Simulation summary

compound; symmetry; functional; result
LuCd₃; Cmcm; r²SCAN; bulk resistivity times mean free path along the axis where the product is largest 25.3 ×10⁻¹⁶ Ω m²
Pd6Au5As; Immm; r²SCAN; bulk resistivity times mean free path along the axis where the product is largest 19.9 ×10⁻¹⁶ Ω m²
NdCo₂Al₈; Pbam; r²SCAN; bulk resistivity times mean free path along the axis where the product is largest 55.8 ×10⁻¹⁶ Ω m²
Ru₂In₂Ga; P4/mbm; r²SCAN; bulk resistivity times mean free path along the axis where the product is largest 62.8 ×10⁻¹⁶ Ω m²
LaPt₃Al₂; Cmcm; r²SCAN; bulk resistivity times mean free path along the axis where the product is largest 23.7 ×10⁻¹⁶ Ω m²
CeNiP; P63/mmc; r²SCAN; "bulk resistivity times mean free path along the axis where the product is largest 98.2 ×10⁻¹⁶ Ω m²; transport spin polarization -40 %"
Zr₃Ru₄Zn; R3̄m; r²SCAN; bulk resistivity times mean free path along the axis where the product is largest 17.7 ×10⁻¹⁶ Ω m²
In12Ga6Bi; P-1; r²SCAN; bulk resistivity times mean free path along the axis where the product is largest 21.9 ×10⁻¹⁶ Ω m²
Ca₂CuAg₃; Fmmm; r²SCAN; bulk resistivity times mean free path along the axis where the product is largest 20.0 ×10⁻¹⁶ Ω m²
LuRh₄B₄; I4₁/acd; r²SCAN; bulk resistivity times mean free path along the axis where the product is largest 22.1 ×10⁻¹⁶ Ω m²
Sr₃Ag₂Al₉; Immm; r²SCAN; bulk resistivity times mean free path along the axis where the product is largest 44.6 ×10⁻¹⁶ Ω m²
Mg₄SnBi; C2/m; r²SCAN; bulk resistivity times mean free path along the axis where the product is largest 32.9 ×10⁻¹⁶ Ω m²
LaSc₆Zr₂; P6̄m2; r²SCAN; "bulk resistivity times mean free path along the axis where the product is largest 112 ×10⁻¹⁶ Ω m²; transport spin polarization 4 %"
SrIrGe2Si; I4mm; r²SCAN; bulk resistivity times mean free path along the axis where the product is largest 22.4 ×10⁻¹⁶ Ω m²
GdY₂PdPt₂In₃; Amm2; r²SCAN; bulk resistivity times mean free path along the axis where the product is largest 31.0 ×10⁻¹⁶ Ω m²
Ta₂Mo₂C₃; C2/m; r²SCAN; bulk resistivity times mean free path along the axis where the product is largest 17.3 ×10⁻¹⁶ Ω m²